Simulation summary

## H_i in an m-ZrO<sub>2</sub>(010) stack with TiN(001) electrodes on both sides, 1.9 Å from the electrode's outer plane at interface 1, 9.2×10¹³ per cm²
DFT-PBEsol results
remark: one site in one model; the defect moves or rebonds away from this site; not checked against measurements
defect formation energy for electrons exchanged with the electrode Fermi level, with respect to H<sub>2</sub> molecules: -0.19 eV

## H-for-O substitution in a monoclinic HfO<sub>2</sub>(010) stack with TiN(001) electrodes on both sides and 7.5 extra O per nm², 2.0 Å from the electrode's outer plane at interface 1, at a site bonded to 1 Hf + 1 Ti, 9.4×10¹³ per cm²
LAK results
remark: one site in one model; the defect moves or rebonds away from this site; includes a wider rearrangement of the stack; not checked against measurements
defect formation energy at the electrode Fermi level, referenced to H<sub>2</sub> and O<sub>2</sub> molecules: 2.29 eV